formula, symmetry, system, functional, remark, result
Nb3Te2, I4/mmm, (0 0 1) facet, the study of adsorption in HSE06 (starting from r2SCAN's structures), -, adsorption energy E_ads of H at the HSE06 level 0.28 eV; adsorption energy E_ads of N at the HSE06 level 2.29 eV; HSE06 adsorption energy of H relative to that of N -2.01 eV
β-Al2TiO5, Cmcm, (011) surface, the study of adsorption in HSE06 (starting from r2SCAN's structures), -, adsorption energy E_ads of H at the HSE06 level -0.15 eV
Heusler GaTiNi2, -, (1 1 0) facet, the study of adsorption in HSE06 (starting from r2SCAN's structures), -, adsorption energy E_ads of H at the HSE06 level -0.97 eV; adsorption energy E_ads of N at the HSE06 level -1.94 eV; HSE06 adsorption energy of H relative to that of N 0.96 eV
Au7Ca13, R-3, (11-20) facet, the study of adsorption in HSE06 (starting from r2SCAN's structures), -, adsorption energy E_ads of H at the HSE06 level -0.502 eV
TaGe2, P6_222, (11-21) facet, the study of adsorption in HSE06 (starting from r2SCAN's structures), -, adsorption energy E_ads of H at the HSE06 level -0.36 eV; adsorption energy E_ads of S at the HSE06 level -1.50 eV; HSE06 adsorption energy of H relative to that of S 1.14 eV
V4Ti2O9, P-3c1, (0001) facet, the study of adsorption in HSE06 (starting from r2SCAN+rVV10's structures), -, adsorption energy E_ads of H at the HSE06 level -0.25 eV
Nb5S4, I4/m, (1 1 0) facet, the study of adsorption in HSE06 (starting from r2SCAN's structures), -, adsorption energy E_ads of H at the HSE06 level -0.04 eV
CsSCN, Pnma, (0 1 0) facet, the study of adsorption in HSE06 (starting from r2SCAN's structures), -, adsorption energy E_ads of H at the HSE06 level 1.45 eV
Ta2NbAu2, I4/mmm, (001) surface, the study of adsorption in HSE06 (starting from r2SCAN's structures), -, adsorption energy E_ads of H at the HSE06 level -0.34 eV; ΔE_ads(CH3) at the HSE06 level 1.00 eV; HSE06-calculated ΔE_H* − ΔE_CH3* -1.35 eV
Ti4N, C2/m, (100) surface, the study of adsorption in HSE06 (starting from r2SCAN's structures), -, adsorption energy E_ads of H at the HSE06 level -1.506 eV
Rh2HfSn, I4/mmm, (112) surface, the study of adsorption in HSE06 (starting from r2SCAN's structures), -, adsorption energy E_ads of H at the HSE06 level -0.54 eV; adsorption energy E_ads of S at the HSE06 level -1.551 eV; HSE06 adsorption energy of H relative to that of S 1.02 eV
KAu3Sn3, Pmmn, (001) surface, the study of adsorption in HSE06 (starting from r2SCAN's structures), -, adsorption energy E_ads of H at the HSE06 level -0.05 eV
Hf3Ta2Ge3, P63/mcm, (10-10) surface, the study of adsorption in HSE06 (starting from r2SCAN's structures), -, adsorption energy E_ads of H at the HSE06 level -1.361 eV
Zr4Pt2N, Fd-3m, (111) surface, the study of adsorption in HSE06 (starting from r2SCAN's structures), -, adsorption energy E_ads of H at the HSE06 level -1.126 eV
InAsTe3, Cm, "(0 0 1) facet, slab: large", the study of adsorption in HSE06 (starting from r2SCAN's structures), on one of two sides that nearly tie; at this coverage, adsorption energy E_ads of H at the HSE06 level -0.21 eV
pyrochlore Sn2La2O7, -, (1 1 0) facet, the study of adsorption in HSE06 (starting from r2SCAN's structures), -, adsorption energy E_ads of H at the HSE06 level -1.41 eV
ordered Ta0.5Nb0.5Te2, P1, (0 1 0) facet, the study of adsorption in HSE06 (starting from r2SCAN+rVV10's structures), on one of two sides that nearly tie, adsorption energy E_ads of H at the HSE06 level 0.22 eV
AlNi3LiO5, Cm, "(0 1 0) facet, slab: large", the study of adsorption in HSE06 (starting from r2SCAN's structures), -, adsorption energy E_ads of H at the HSE06 level 1.04 eV
LaSnO, P4/nmm, (101) surface, the study of adsorption in HSE06 (starting from r2SCAN+rVV10's structures), -, adsorption energy E_ads of H at the HSE06 level -0.10 eV
BiRhSb, P2_1/c, (1 0 0) facet, the study of adsorption in HSE06 (starting from r2SCAN's structures), -, adsorption energy E_ads of H at the HSE06 level -0.21 eV; ΔE_ads(CO) at the HSE06 level -1.55 eV; HSE06-calculated ΔE_H* − ΔE_CO* 1.34 eV
Zr3Si, P4_2/n, (1 1 0) facet, the study of adsorption in HSE06 (starting from r2SCAN's structures), -, adsorption energy E_ads of H at the HSE06 level -1.18 eV; adsorption energy E_ads of N at the HSE06 level -3.01 eV; HSE06 adsorption energy of H relative to that of N 1.83 eV
WTaSi, Pnma, (2 1 0) facet, the study of adsorption in HSE06 (starting from r2SCAN's structures), -, adsorption energy E_ads of H at the HSE06 level -0.96 eV
TaZr5C6, C2/m, (1 0 -1) facet, the study of adsorption in HSE06 (starting from r2SCAN's structures), -, adsorption energy E_ads of H at the HSE06 level -0.48 eV; ΔE_ads(OH) at the HSE06 level -0.049 eV; HSE06-calculated ΔE_H* − ΔE_OH* -0.43 eV
Zn2Ni5Si, I4/mmm, (1 1 4) facet, the study of adsorption in HSE06 (starting from r2SCAN's structures), -, adsorption energy E_ads of H at the HSE06 level -0.89 eV; adsorption energy E_ads of S at the HSE06 level -1.768 eV; HSE06 adsorption energy of H relative to that of S 0.88 eV